Computed values

At the r2SCAN level, Ga2InAsSb2 [#44] (uniaxially strained by +4.5% along [001], zero transverse strain) shows an energy relative to the unstrained cell of 14.70 meV/atom and a uniaxial stress, positive in tension of 3.586 GPa.
At the PET-OMAD-S (machine-learned potential) level, AgTaO3 [#12] ((010)-plane biaxial strain: +1.6%, cell clamped out of plane) shows an energy relative to the unstrained cell of 4.648 meV/atom and a mean in-plane stress, positive in tension of 3.185 GPa.
According to PBEsol, double perovskite Ca3WO6 ((100) biaxial strain, ε = +2.4%) has an energy relative to the unstrained cell of 10.57 meV/atom and a mean in-plane stress, positive in tension of 5.411 GPa.
At the PET-MAD-S 1.6 (machine-learned potential) level, Nb [Im-3m] (+1.5% uniaxial strain along [001]) shows an energy relative to the unstrained cell of 0.786 meV/atom and a uniaxial stress, positive in tension of 1.022 GPa.
At the PBEsol+U+D3(BJ)-ATM level, cubic ZnS (-2% uniaxial strain parallel to [001]) shows an energy relative to the unstrained cell of 1.307 meV/atom and a uniaxial stress, positive in tension of -1.072 GPa.
At the rigid-ion Morse (force field) level, SrCa4O5 [#12] ((001) biaxial strain, ε = -1.6%) shows an energy relative to the unstrained cell of 4.872 meV/atom and a mean in-plane stress, positive in tension of -3.527 GPa.
At the PET-OMat-S (machine-learned potential) level, LaCu2Ga3 [#191] ((10-10) biaxial strain, ε = -1.6%) shows an energy relative to the unstrained cell of 5.260 meV/atom and a mean in-plane stress, positive in tension of -3.014 GPa.
According to PBEsol, CaMgZn2Al [#119] ((001) biaxial strain, ε = -1.5%) (remark: doubtful) has an energy relative to the unstrained cell of 2.753 meV/atom.
At the r2SCAN level, CaIn2O4 [#227] ((001)-plane biaxial strain: -3.6%, cell clamped out of plane) shows an energy relative to the unstrained cell of 35.65 meV/atom and a mean in-plane stress, positive in tension of -11.91 GPa.
According to SevenNet-l3i5 (machine-learned potential), Li2AlGaI8 [#5] (-1.5% uniaxial strain parallel to [001]) has an energy relative to the unstrained cell of 0.147 meV/atom and a uniaxial stress, positive in tension of -0.071 GPa.
According to CHGNet 0.3.0 (machine-learned potential), Nb3CuAu2Zn6 [#65] (-2.4% uniaxial strain parallel to [010]) has an energy relative to the unstrained cell of 0.831 meV/atom and a uniaxial stress, positive in tension of -0.636 GPa.
According to LDA, InGaS2 [#11] ((010)-plane biaxial strain: +2.4%, cell clamped out of plane) has an energy relative to the unstrained cell of 4.072 meV/atom and a mean in-plane stress, positive in tension of 1.125 GPa.